formula, symmetry, system, functional, remark, result, measured
SrAu5Cd, I-4m2, -, DFT (r2SCAN), -, computed band gap 0.0 eV, -
Nb₁₂MnBi₃O₃₆, No. 1, (001) surface, DFT (r2SCAN), may be polar, surface energy 0.9 J/m2, -
Li2SrTa2O7, Cmcm, -, "r2SCAN for the defects, against the other code's G0W0 band edges", -, p-type doping limit above G0W0's valence-band top 2.21 eV; n-type doping limit below G0W0's conduction-band bottom -0.59 eV, -
InEr₃S₆, No. 36, (110) surface, DFT (r2SCAN), -, surface energy 0.6 J/m2, -
Ba2YPaO6, Fm-3m, -, DFT (r2SCAN), -, bulk modulus 128 GPa, -
Sc₂Th, No. 63, -, DFT (r2SCAN), -, net magnetic moment 0.0 μB/atom, -
CrPrCaO₄, No. 36, (010) surface, r2SCAN+rVV10, 4f levels left out, semilocal electron affinity 0.49 eV; semilocal ionisation energy 2.91 eV, -
V₂Ba₃O₇, No. 139, -, DFT (r2SCAN), -, formation energy -3.0 eV/atom, -
Sr16ScRh7Ta8O48, I4/m, -, r2SCANh, -, volume 12 Å³/atom, -
Sc₃CoO₇, No. 38, -, DFT (r2SCAN), -, net magnetic moment 0.2 μB/atom, -
Ga₁₂HfY₃, No. 123, -, DFT (r2SCAN), -, shear modulus 40 GPa; Young's modulus 103 GPa, -
GaHf₄C₂, No. 63, oxygen in an interstitial position, DFT (r2SCAN), -, binding energy of one added O atom 4.43 eV; volume that one added O atom takes up 7.8 Å³; change of the cell's net moment with one O atom added 0.00 μB, -
Be₃₆C₃₆AsN₇₁, No. 42, -, DFT (r2SCAN), -, net magnetic moment 0.0 μB/atom, -
orthorhombic barium disilicide, No. 62, -, DFT (r2SCAN), -, formation energy -0.5 eV/atom, formation enthalpy -36.6 kcal/mol (298 K)
Ti3Pd4, Cmcm, -, DFT (r2SCAN), -, bulk modulus 167 GPa, -
Rh₇La₃As₄, No. 12, -, DFT (r2SCAN), -, formation energy -0.9 eV/atom, -
SrNiSn4, Cmcm, -, r2SCAN+rVV10, -, shear modulus 19 GPa; Young's modulus 52 GPa, -
AlMoZr, No. 63, -, DFT (r2SCAN), -, formation energy -0.4 eV/atom, -
ordered SrSe₀.₂₅S₀.₇₅, No. 12, -, "the study of doping limits (r2SCAN+rVV10, against HSE06's band edges)", -, n-type doping limit below the conduction-band bottom -1.46 eV; p-type doping limit above the valence-band top -0.39 eV, -
GaMgY, No. 189, -, DFT (r2SCAN), -, bulk modulus 64 GPa, -
AuSiP, No. 160, (112̄0) surface, r2SCAN+rVV10, -, semilocal electron affinity 4.90 eV; semilocal ionisation energy 5.95 eV, -
rock-salt lanthanum phosphide, -, (100) surface, DFT (r2SCAN), -, surface energy 0.7 J/m2, -
orthorhombic potassium thiocyanate, -, (112) surface, DFT (r2SCAN), -, ionization energy 5.6 eV, -
NiMg₃Pr, No. 65, -, DFT (r2SCAN), -, shear modulus 24 GPa; Young's modulus 63 GPa, -